Computed values

| Compound | Symmetry | Method | Result |
|---|---|---|---|
| HgZnO₂ | R3̄m | r2SCAN | mean electron mass 0.36 electron masses |
| MnSnTe₂ | R3̄m | r²SCAN+rVV10 | elastic constant (C11) 81.5 GPa; elastic constant (C12) 28.5 GPa; elastic constant (C13) 38.5 GPa; elastic constant (C33) 80.2 GPa; elastic constant (C44) 35.7 GPa; elastic constant (C14) 11.2 GPa |
| Sr₂ScInTe₅ | Cmc2₁ | r²SCAN+rVV10 | bulk over shear modulus 1.89; longitudinal sound speed 3.34 km/s; transverse sound speed 1.86 km/s; mean sound speed 2.07 km/s; Debye temperature 193 K; minimum lattice thermal conductivity 0.38 W/(m K) |
| Zr₃CoIr₂Ga₂Al | Amm2 | r2SCAN | field gradient Vzz (Co) 11.9 ×10²¹ V/m²; field gradient's asymmetry (Co) 0.14; quadrupole coupling size (Co) 121 MHz; highest NQR line (Co) 25.8 MHz; field gradient Vzz (Ga) 3.55 ×10²¹ V/m²; field gradient's asymmetry (Ga) 0.34 |